Calculated properties

r²SCAN+rVV10 gives Mg2CdTe3 (space group Cc) a F_vib(200 K) of -8 meV per atom.

r²SCAN+rVV10 gives C4H4O4N2 (space group P21/c) a F_vib(1000 K) of -17 meV per atom.